DFT results

formula  space group  case  theory  remark  result
pristine monoclinic HfO₂(1̄11)  -  surface Hf atom (bonded to 6 O, and to O of the adsorbate; 1.3 Å below the adsorbate-free surface's top heavy atom) beside intact adsorbed EtOH, adsorbate coverage of 0.76 per nm²  r2SCAN on r2SCAN+rVV10 geometries  -  Q_Bader of Hf (ground state) 2.65 e; Hf Bader charge (core-hole state, incl. hole charge) 2.79 e
α-cristobalite SiO2(101) with 4.9 single silanols per nm²  -  Hf atom (in C4H11HfO3; bonded to 3 O, and to 2 O of the surface) of the adsorbed product of the step O-Hf(OEt)3* + H2O → O-Hf(OH)(OEt)2* + EtOH (earlier: Hf(OEt)4 monomer binds at O-H and loses OEt as EtOH), coverage 0.61 per nm²  r2SCAN on r2SCAN+rVV10 geometries  the product may have lower forms  Q_Bader of Hf (ground state) 2.60 e; Hf Bader charge (core-hole state, incl. hole charge) 2.75 e; Bader electrons gained by the adsorbate upon core-hole creation (overestimates the charge transfer) 0.28
HfZrO4  Pc  F on O's site next to Ga on Hf's site, polar orthorhombic phase, Hf and Zr in alternate (001) planes, charge 0, on the O site with 2 Hf at 2.04 to 2.13 Å and 1 Zr at 2.17 Å, atom: Hf with 1 F at 2.07 Å and 6 O at 2.09 to 2.23 Å, 2.1 Å from the defect  r²SCAN  -  QTAIM atomic charge of Hf in the ground state 2.68 e; Δq_Bader(Hf) relative to the pristine bulk 0.01 e
hydroxylated h-La₂O₃(0001) with 10.0 OH nm⁻²  -  Hf atom (in C6H16HfN2; bonded to 2 N, and to 3 O of the surface) of the adsorbed product of the step O-H* + O-Hf(NEtMe)3* → (O)2Hf(NEtMe)2* + HNEtMe (earlier: Hf(NEtMe)4 binds at O-H and loses NEtMe as HNEtMe), adsorbate coverage of 0.83 per nm²  r2SCAN on r2SCAN+rVV10 geometries  one of several forms of this termination; the surface is metastable, as it has a lower form; the product may have lower forms  Q_Bader of Hf (ground state) 2.44 e
Si(100)-(2×1), with one NH2 and one H on each dimer, and every NH2 on the same side of the row  -  Hf atom (in C9H24HfN3; bonded to 3 N, and to 2 N of the surface) of the adsorbed product of the step N-H* + Hf(NEtMe)4 → N-Hf(NEtMe)3* + HNEtMe, coverage 0.85 per nm²  r2SCAN on r2SCAN+rVV10 geometries  the product may have lower forms  Q_Bader of Hf (ground state) 2.39 e